DFT results

1. NaTlFe2I8 [C2/m]: r2SCAN+U+rVV10 ⟨q_Bader⟩(Na) 0.86 e, ⟨q_Bader⟩(Tl) 0.64 e, ⟨q_Bader⟩(Fe) 1.16 e, ⟨q_Bader⟩(I) -0.48 e
2. SrCu₂AgSb₂ [P-3m1, #164]: r2SCAN enthalpy of formation -0.35 eV atom⁻¹
3. Mg₂Sb [I4/mmm, #139]: r2SCAN bare intraband plasma frequency ħω_p 3.14 eV, minimum Drude plasma frequency over polarization directions 2.53 eV, lowest plasmon frequency 0.71 eV, interband threshold energy Eib 1.00 eV, photon-energy span of the clear window above the plasmon 0.29 eV, total solar absorptance of an opaque surface 52 %
4. Ba₂HgCrO₆ [P-1, #2]: r2SCAN ⟨q_Bader⟩(Ba) 1.63 e, ⟨q_Bader⟩(Hg) 0.85 e, ⟨q_Bader⟩(Cr) 2.16 e, ⟨q_Bader⟩(O) -1.04 e
5. Ba₂OSe [Cmc2₁, #36]: r2SCAN+rVV10 shifted to the HSE06 gap n∞ 2.05, high-frequency dielectric constant 4.20, index of refraction at 589 nm 2.15, double refraction at long wavelengths 0.043, optical birefringence at 589 nm 0.070, Abbe coefficient 13
6. C₁₁H₁₆Cl₂N₂OPdS [P-1, #2]: r2SCAN+rVV10 electron occupation of the 2p subshell per carbon atom 2.8, mean energy of the filled carbon 2p states measured from the valence band edge -5.20 eV, electron occupation of the 2p subshell per oxygen atom 4.5, mean energy of the filled oxygen 2p states measured from the valence band edge -3.75 eV, electron occupation of the 3p subshell per sulfur atom 3.8, mean energy of the filled sulfur 3p states measured from the valence band edge -3.87 eV
7. Sc₂RuPdGa₄ [Amm2, #38]: r2SCAN interband contribution to ε2 at 3 eV 13, interband contribution to ε2 at 5 eV 9.3
8. Ba₃FeRu₂O₉ [P6₃/mmc, #194]: r2SCAN+U d(log moment)/d(log volume) 0.32, bulk modulus B 131 GPa